{"formula": "Pb segregated at the Σ7 (321)[-111] symmetric tilt grain boundary in fcc Au", "case": "solute concentration at the boundary of 1 atom/0.95 nm²", "xc": "r²SCAN", "remark": "this method missed its lab check", "solute segregation energy to the lowest-energy site from a substitutional site in bulk Au (negative if bound) [eV]": -0.63}